First-principles data

crystal & system & functional & remark & harmonic wavenumber of the guest with the glass held still (highest mode) [cm-1] & harmonic wavenumber of the guest with the glass held still (2nd highest mode) [cm-1] & harmonic wavenumber of the guest with the glass held still (3rd highest mode) [cm-1] & harmonic wavenumber of the guest with the glass held still (4th highest mode) [cm-1] & harmonic wavenumber of the guest with the glass held still (5th highest mode) [cm-1] \\
\hline
amorphous SiO2 & one HF molecule, at one cell's bottleneck, in a ring of 10 Si and 10 O atoms, centred 2.34 Å from the nearest atom of the undisturbed glass, closest contact H to O 1.68 Å, at the transition state & r²SCAN+rVV10 & a learned potential made the glass & 3640 & 770 & 550 & 230 & 130 \\